Calculated properties

a-SiO2 carrying 1.4 free OH nm⁻², ligand transfer O* + NbF5 → O-NbF4* + F*, which hands F to a top Si atom (originally bonded to 4 O), 1.45 nm² supercell
functional: r²SCAN+rVV10
remark: not checked against measurements; one patch of a glass that a learned potential made; the site is in a strained three-membered ring; the surface is metastable, as it has a lower form
initial-state adsorption energy E_ads (negative values indicate binding): -1.23 eV
reaction energy ΔE_r from the isolated reactants to the product: -1.62 eV
lowest reaction energy found among the sites, separated reactants to product: -2.42 eV

wurtzite Al0.83Sc0.17N with In on 16.7% of the cation sites, stress-free, one quasi-random Al32Sc8In8N48 cell
functional: DFT (PBEsol)
remark: not checked against measurements
unit-cell dimension a: 3.248 Å
c-axis lattice parameter: 5.147 Å

180° domain wall on the (21-30) plane in wurtzite Al0.917Y0.083N, IDB* structure, kink-kink separation 2.5 cells, kink-mediated wall motion using the existing kinks, one random occupation of 216 sites
functional: LDA on r²SCAN+rVV10 geometries
remark: not checked against measurements
DW energy: 268 mJ/m²

Ru (P63/mmc), P migration by the interstitial mechanism
functional: PBEsol on rescaled r²SCAN geometries
remark: not checked against measurements; the small cell strains the interstitial, raising its energy; the small cell strains the saddle, raising its energy
E_m along [001] (no ZPE): 0.95 eV
energy barrier for [001] diffusion with zero-point vibrational energy from r2SCAN: 0.93 eV

monoclinic hafnium(IV) oxide, phosphorus on the hafnium site, net magnetization 0 μB (q = +1), 1 μB (q = 0), metastable geometry for q = +1
functional: HISS
remark: one charge is never the lowest (negative U); such values missed their lab check
vertical photoionization energy for electron emission from charge state 0: 5.92 eV

atomic O adsorbed on bare RuO2(110), coverage 0.85 per nm²
functional: RPBE
remark: the same calculation in r2SCAN+rVV10 missed its lab check; may include a change of the slab's magnetic state; the slab's magnetism is unchecked
adsorption energy, negative when adsorption is favourable: -3.75 eV
adsorption energy relative to ½ O2: -0.85 eV

interstitial water molecule (undissociated or as an OH pair) in a-InGaZnO4, at a site beside a void where it rests at charge 0 as two hydroxyls, with O bonded to Zn at 2.01 Å, Zn at 2.06 Å, In at 2.20 Å, and O bonded to Ga at 2.02 Å, In at 2.12 Å, Fermi level at the conduction band minimum, against water vapour
functional: hybrid DFT (HSE06)
remark: a learned potential made the glass; not checked against measurements, and a related check on crystals missed; without dispersion; one site in one model
E_f (q = 0): -0.81 eV

C54 TiGe2 (Fddd), with a the shortest axis and c the longest
functional: DFT (PBEsol)
remark: not checked against measurements
a-axis ρ₀λ figure of merit in the constant-mean-free-path approximation: 12.5 ×10⁻¹⁶ Ω m²
resistivity–mean free path product for transport along b, constant-λ approximation: 14.3 ×10⁻¹⁶ Ω m²
ρλ along the c axis at constant λ: 15.2 ×10⁻¹⁶ Ω m²
directionally averaged resistivity–mean free path product, constant-λ approximation: 13.9 ×10⁻¹⁶ Ω m²

gas-phase reaction AlI3 → AlI2 + I
functional: ωB97M-V//PBE0-D3(BJ)
remark: not checked against measurements
molar reaction enthalpy at 298 K: 314.8 kJ mol⁻¹

NiAl(110) (clean surface), HfCl4 adsorbed, surface cell area 0.92 nm²
functional: r²SCAN+rVV10
remark: not checked against measurements
adsorption energy of the intact molecule, negative when bound: -1.55 eV

Ti segregated at the Σ3 (112)[1-10] symmetric tilt grain boundary in fcc Al, most energetically favourable site, 1 impurity atom per 0.78 nm²
functional: DFT (r2SCAN)
remark: may depend on the cell's size
r_min(Ti–Al) measured from the solute: 2.73 Å
net atomic charge of the Ti solute (Bader): 0.92 e
titanium solute atomic volume from Voronoi analysis: 15.7 Å^3

interstitial H near the interface of amorphous HfO2 on amorphous Al2O3, 0.3 Å into the amorphous Al2O3 from interface 2, bonded to 1 O at charge +1, bonded to 2 Hf at charge -1
functional: hybrid DFT (HSE06)
remark: one site in one model; not converged with the cell's size; its depth differs with its charge; this method missed its lab check
E(+1/-1) − E_V, with E_V of amorphous HfO2: 3.26 eV
E_CBM(a-HfO2) − ε(+1/-1): 2.29 eV
E(+1/-1) − E_V, with E_V of amorphous Al2O3: 3.03 eV
E_CBM(a-Al2O3) − ε(+1/-1): 2.41 eV

hydrolysis of the Si–Si bond in the SiGe cluster model SiH2(OH)-Si(SiH3)(GeH3)2 in aqueous solution, 3 further explicit waters, in pure water, a second alternative to the lowest path found, associative path
functional: ωB97M-V/SMD//B3LYP-D4
remark: this method missed its lab check; the vibrations don't confirm a saddle
effective activation Gibbs energy at 25 °C (maximum rise above the lowest preceding minimum, reactants included): 89.1 kJ mol⁻¹

bare Mo(110), C atom (in C2H5N; bonded to 2 H and N, and to 3 Mo of the surface) of the adsorbed product of the step NMe2* → MeN=CH2* + H* (earlier: NMe2 is adsorbed alone), coverage 0.89 per nm²
functional: r²SCAN+rVV10
remark: the product may have lower forms
shortest C–H bond length: 1.10 Å
longest C-H bond distance: 1.15 Å
C–N bond length: 1.45 Å
shortest C–Mo bond length to the surface: 2.30 Å
C-Mo bond length to surface (max): 2.50 Å
height above the topmost non-hydrogen atom of the adsorbate-free surface: 1.8 Å

gas-phase reaction HfCpCl3 + Si(NH2)4 → Hf(NHSi(NH2)3)Cl3 + CpH, second reactant: a molecular model of an amino group; surface modeled: silicon nitride
functional: ωB97X-D3(BJ)
remark: the pair has a much lower bound form, so the molecule may stay on the site instead; the new group bends back onto the metal, which a surface may not allow
Δ_rS(298 K, 1 bar): 3.8 J/(mol K)
reaction zero-point energy change ΔE_ZPE: -2.4 kJ mol⁻¹

amorphous In-Ga-Zn oxide (In:Ga:Zn = 4:2:3), Zn atom (bonded to 4 O at 1.90 to 2.09 Å), defect-free, quenched sample 5
functional: HSE06 on r²SCAN geometries
remark: such values missed their lab check; a learned potential made the glass
C_Q (e²qQ/h) of ⁶⁷Zn: -34.0 MHz

interstitial H in a stack of orthorhombic Hf0.5Zr0.5O2 between W(001) electrodes with 6.0 more O per nm², separation of 0.9 Å from the electrode's top atomic plane facing interface 2, areal concentration 7.5×10¹³ cm⁻²
functional: DFT (r2SCAN)
remark: one site in one model; not checked against measurements
E_f(E_F,electrode) relative to molecular H2: -0.18 eV

amorphous mixed oxide of indium, gallium and zinc in the atomic proportions 1:4:1, O atom (neighbours Ga at 1.82 Å (which has 4 O), Ga at 1.93 Å (3 O), In at 2.18 Å (5 O); 3.2 Å from the defect) at an O vacancy (charge +1; the missing O was bonded to 1 In and 3 Ga; nearest metals Ga at 1.8 Å, Ga at 2.1 Å, Ga at 2.5 Å, In at 2.5 Å and Ga at 3.2 Å)
functional: DFT (r2SCAN)
remark: not checked against measurements; a learned potential made the glass; this form is never the stable one in HSE06
oxygen-17 isotropic hyperfine coupling (HFC): -60.8 MHz
smallest-magnitude ¹⁷O A-tensor principal component: -47.7 MHz
intermediate-magnitude ¹⁷O A-tensor principal component: -48.3 MHz
oxygen-17 principal hyperfine parameter A of largest magnitude: -86.3 MHz

reaction in water of the OH⁻ anion with the silicon nitride model compound Si(OH)3-NH2 to break the Si–N bond, 1 further explicit water, etchant at 1 mol/L, associative path
functional: r²SCAN-D4/SMD//B3LYP-D4
remark: this method missed its lab check; with so few waters the separated reactants lie too high, so the etchant seems too reactive; ωB97M-V's Si-N barriers are far below those from measured etch rates
effective activation Gibbs energy at 25 °C (maximum rise above the lowest preceding minimum, reactants included): 47.9 kJ mol⁻¹
per-bond log10 TST rate (rate in s⁻¹) for 1 M etchant at T = 25 °C: 4.4

Sn-doped Si3Ge (P-4m2, 6.25% of Ge sites substituted, 7.5×10²⁰ cm⁻³), periodically doped ordered alloy, neutral impurities, r2SCAN cell parameters from before doping, excluding SOC
functional: DFT (r2SCAN)
remark: not checked against measurements
energy of the conduction valley at 0.33 of the way from Γ to Z relative to the band edge (undoped host): 0.189 eV
change on doping in the energy of the conduction valley at 0.33 of the way from Γ to Z relative to the band edge: 0.006 eV

Si(100)-(2×1)-H phase with all dimers doubly occupied as H–Si–Si–H, band of the Si-H stretch of SiH bonded to three Si (3 modes per cell) at the reacting site before the step Si-H* + Si(nPr)Cl3 → Si-Si(nPr)Cl2* + HCl, 1.2 nm² surface cell
functional: DFT (PBEsol)
remark: not checked against measurements; rough, from few k-points
in-plane IR intensity per cell (x + y): 56 km/mol

H2S adsorption on AlN(10-10) bearing Al–OH and N–H terminations, one per top atom, associative (non-dissociative) adsorption at 1.08 nm⁻²
functional: r²SCAN+rVV10
remark: not checked against measurements; the surface is metastable, as it has a lower form
adsorption energy, negative when adsorption is favourable: -0.39 eV

In2O3(111) (bixbyite, hydroxylated, bridging OH: 3.4 nm⁻²), C atom (in C9H24HfN3; bonded to 3 H and N; C-N 1.46 Å; one of 2 alike) of the adsorbed product of the step O-H* + Hf(NEtMe)4 → O-Hf(NEtMe)3* + HNEtMe, coverage 0.56 × 10¹⁴ cm⁻²
functional: r²SCAN ΔSCF on r²SCAN+rVV10 geometries
remark: its lab check passed, but had no case like this; the product may have lower forms
E_B(C 1s) (adsorbate-free surface E_vac = 0, calibrated to one experimental line): 289.75 eV

HfZrO4 (hafnium zirconate) (Pc, No. 7), defect pair of a missing zirconium atom and fluorine on the oxygen site, ferroelectric orthorhombic phase with alternating (001) planes of Hf and Zr, q = -3, at the O site neighboring 2 Zr at 2.04–2.16 Å and 1 Hf at 2.13 Å
functional: DFT (r2SCAN)
Bader charge on a single O atom at 2.3 Å from the defect centre: -1.23 e
Bader charge on a single O atom at 2.6 Å from the defect centre: -1.26 e
q_Bader(O) averaged over 2 atoms 2.8 Å from the defect center: -1.25 e
Bader charge on a single Hf atom at 2.8 Å from the defect centre: 2.66 e
Bader charge on a single O atom at 2.9 Å from the defect centre: -1.32 e
Bader charge on a single Zr atom at 2.9 Å from the defect centre: 2.67 e